{"formula": "amorphous InGaZnO4 with 6.9 OH per nm²", "case": "surface Ga atom (bonded to 4 O, and to N of the adsorbate; 1.0 Å below the adsorbate-free surface's top heavy atom) beside the adsorbed product of the step O-Zr(NMe2)3* + H2O → O-Zr(NMe2)2(OH)* + HNMe2 (earlier: Zr(NMe2)4 binds at O-H and loses NMe2 as HNMe2), coverage 0.86 per nm²", "xc": "r2SCAN+rVV10", "remark": "one small patch, and a learned potential made the glass; the surface is metastable, as it has a lower form; the product may have lower forms", "smallest bonded Ga–O distance [angstrom]": 1.87, "longest Ga–O bond length [angstrom]": 2.01, "gallium–nitrogen bond distance to the adsorbate [angstrom]": 1.98}
{"formula": "pristine (010) facet of β-phase Ga2O3", "case": "surface Ga atom (bonded to 3 O, and to C of the adsorbate; 0.1 Å above the adsorbate-free surface's top heavy atom) beside reacted AlMe2Cl (split into CH3AlCl (on Ga and O) and CH3 (on Ga)), at a coverage of 0.73/nm²", "xc": "r2SCAN+rVV10", "remark": "the surface is metastable, as it has a lower form; other products may be lower", "smallest bonded Ga–O distance [angstrom]": 1.87, "longest Ga–O bond length [angstrom]": 1.95, "gallium–carbon bond distance to the adsorbate [angstrom]": 1.94}